We ran HSE06 on Ru on Ge's site in Ge4Se3S (P-1) (an ordered alloy, on the 2i site with 1 S + 2 Se neighbours at a mean 2.53 Å) and found that its shortest Ru–S separation, defect charge 0 is 2.42 Å, its displacement of Ru from the lattice site in charge state 0 is 0.94 Å, its shortest Ru–S separation, defect charge -1 is 2.44 Å, its displacement of Ru from the lattice site in charge state -1 is 0.93 Å, its shortest Ru–Ge separation, defect charge -2 is 2.40 Å and its displacement of Ru from the lattice site in charge state -2 is 0.91 Å.
We ran DD-RSH-CAM on Ru_Zn in sphalerite (SZn) and found that its shortest Ru–S separation, defect charge -1 is 2.40 Å and its displacement of Ru from the lattice site in charge state -1 is 0.01 Å.